Simulation summary

Formula, Space group, Case, Theory, Remark, Conduction-band effective mass [mₑ]
Mg3ZnIn2P2N8, P1, -, GGA-PBEsol, -, 0.28
H4NiNBr3, "P63, #173", -, GGA-PBEsol, doubtful, 2.78
V2Ag2MgBaO8, "P-3, #147", -, LAK, -, 0.86
K3TeO4F, "P-43m, #215", -, HSEsol, -, 0.69
CdZnPbHgS4, "Cm, #8", -, GGA-PBEsol, -, 0.29
Na2TlNbO4, I-42m, +1% biaxial strain in the (110) plane, mBJ, -, 0.83
ZnPb4S5, "R-3m, #166", keeping the Pb4CdS5 lattice, GGA-PBEsol, doubtful: the gap is so narrow that the bands may be inverted, 0.24
TlKMg2Cs2Te4, "Cm, #8", -, N12, -, 0.39
GeSb4STe6, "P-3m1, #164", -, r2SCAN+rVV10, doubtful: the gap is so narrow that the bands may be inverted, 0.12
Be2HgMgCd4Te8, "Imm2, #44", -, r²SCAN, -, 0.13
Hg3CdBe3S7, "R3m, #160", -, GGA-PBEsol, doubtful: the gap is so narrow that the bands may be inverted, 0.09
As3N5, "C2/c, #15", -, GGA-PBEsol, -, 0.34
LiSbSe2, "R-3m, #166", keeping the InSbSe2 lattice, GGA-PBEsol, -, 0.16
C20H24N4O10, "P-1, #2", P = 1.5 GPa, r2SCAN+rVV10, -, 4.47
GaBPAs, R3m, -, r²SCAN, -, 0.31
Ga2BN3, "Imm2, #44", P = 2.5 GPa, HSE, -, 0.31
C10H5ClO3, "P-1, #2", P = 4 GPa, r2SCAN+D3(BJ), -, 2.88
TaRb3SeTe3, "R3m, #160", -, HSE, -, 0.96
C4H12Br4FeP, F-43m, at 2 GPa, HISS, doubtful, 1.75
LaH2Br, "R-3m, #166", sheared by +2.25% between the [11-20] and [0001] axes, rev-vdW-DF2, -, 2.77
Zn2Cd3S3Se2, R3m, -, SOGGA, -, 0.09
spinel ZnGa2O4, Fd-3m, +1.6% uniaxial strain along [001], LDA, -, 0.24
Cd2Pb2SSe3, "Cm, #8", P = 3 GPa, WC, doubtful, 0.19
Sc2CF2, "R-3m, #166", -, LDA, -, 0.57